DFT results

## Ge25Sb41Te34 glass (at.%)
r2SCAN+rVV10 results
remark: a learned potential made the glass
gravimetric density: 5.868 g/cm3
elastic modulus: 29.732 GPa
mean coordination number: 3.033
mean bond length ⟨d⟩: 2.783 Å
energy of formation: 0.087 eV/atom

## Co77Ti10B13 glass (at.%)
r2SCAN meta-GGA results
remark: a learned potential made the glass
gravimetric density: 8.017 g/cm3
mean coordination number: 12.31
mean bond length ⟨d⟩: 2.479 Å
energy of formation: -0.016 eV/atom

## amorphous Hf57Si23Ti13Al7 oxide
r2SCAN+rVV10 results
remark: a learned potential made the glass
gravimetric density: 6.585 g/cm3
elastic modulus: 106.912 GPa
average cation coordination number: 5.458
mean bond length ⟨d⟩: 1.978 Å
energy of formation: -3.429 eV/atom

## Si0.57Zr0.22Mg0.21O1.659N0.087 glass
r2SCAN+rVV10 results
remark: a learned potential made the glass
gravimetric density: 3.295 g/cm3
elastic modulus: 96.028 GPa
average cation coordination number: 4.612
mean bond length ⟨d⟩: 1.861 Å
energy of formation: -3.008 eV/atom

## amorphous Fe58P23Si19
r2SCAN meta-GGA results
remark: a learned potential made the glass
gravimetric density: 6.347 g/cm3
mean coordination number: 10.945
mean bond length ⟨d⟩: 2.507 Å
energy of formation: -0.135 eV/atom

## Si19Sb27Se54 glass (at.%)
r2SCAN+rVV10 results
remark: a learned potential made the glass
specific mass: 4.28 g/cm3

## Hf0.45Zr0.23Si0.18Al0.14O1.33N0.4 glass
r2SCAN+rVV10 results
remark: a learned potential made the glass
specific mass: 6.82 g/cm3

## ZnO–SnO2 glass (71 mol% ZnO, 29 mol% SnO2)
r2SCAN+rVV10 results
remark: a learned potential made the glass
gravimetric density: 6.099 g/cm3
elastic modulus: 108.932 GPa
average cation coordination number: 4.750
mean bond length ⟨d⟩: 2.021 Å
energy of formation: -1.643 eV/atom